* amorphous InGaZnO4 of low density (4.75 g/cm³), Ga atom (bonded to 4 O; 3.38 Å from the defect) at interstitial H (charge +1; as a hydroxyl; nearest metals Ga at 2.4 Å, Zn at 2.6 Å, Ga at 3.2 Å, In at 3.2 Å and Ga at 3.4 Å): HSE06 on r²SCAN geometries (remark: such values missed their lab check; a learned potential made the glass; includes a lasting rearrangement of the glass) ⁷¹Ga NMR quadrupolar coupling parameter C_Q -18.0 MHz